Computed values

La4S2TeSeH4 (space group C2/m), +0.75% biaxial strain in the (010) plane / PBEsol / E_strained − E_unstrained 1.031 meV per atom / direction-averaged in-plane stress σ_ip (positive for tension) 1.156 GPa
trigonal Sc2MgGeO6 (space group P-3m1, #164), ε_biax = +1.6% in the (0001) plane, all other strains zero / PBEsol / E_strained − E_unstrained 5.107 meV per atom / direction-averaged in-plane stress σ_ip (positive for tension) 4.683 GPa
monoclinic sulfur trioxide (space group P2_1/c, #14), under biaxial strain of +0.75% in the (001) plane / r²SCAN+D3(BJ) / E_strained − E_unstrained 0.223 meV per atom / direction-averaged in-plane stress σ_ip (positive for tension) 0.361 GPa
VRh3 (space group Pm-3m), +1.2% uniaxial strain along [001] / PET-MAD-S 1.6 (machine-learned potential) / E_strained − E_unstrained 1.721 meV per atom / uniaxial stress (tension positive) 3.381 GPa